{"compound": "shorted metal-ferroelectric-metal structure of Pca2_1 Hf₀.₅Zr₀.₅O₂(001) with Ti-terminated TiN(111) as top and bottom electrodes", "system": "8 cation planes thick, ordered alloy, rock-salt TiN strained to fit the film, abrupt single-domain model, polarization counted from cubic fluorite, with Nb in place of the metal of the electrode's first plane at its top interface, polarized toward the top interface, at the interface that the polarization points toward", "method": "r2SCAN+rVV10", "remark": "not checked against measurements", "distance from the film's outermost cations to the electrode's first plane [Å]": 2.60, "buckling of the electrode's first plane [Å]": 0.28, "Bader charge of the nearer half of the electrode [e/nm²]": 1.58, "mean Bader charge of the film's outermost O [e]": -1.32, "greatest height of the film's O beyond its outermost cations [Å]": 0.92}